{"compound": "reaction Ru(acac)2(CO)2* + O* → Ru(acac)2(CO)* + CO2* on Ru(10-15)", "system": "acac: acetylacetonate", "method": "RPBE//rev-vdW-DF2", "remark": "only an estimate, as no saddle converged", "activation energy relative to the separately adsorbed reactants [eV]": 1.65}
{"compound": "elementary step *Al(CH3)2 + *MoF6 → *Al(CH3)2F + *MoF5 on the Mo(110) surface", "method": "optB88-vdW//rev-vdW-DF2", "remark": "the same calculation in rev-vdW-DF2 missed its lab check; an adsorbed state has a lower form, perhaps behind a barrier; only an estimate, as no saddle converged; the top lies below the separated reactants or products", "activation energy relative to the separately adsorbed reactants [eV]": -0.45}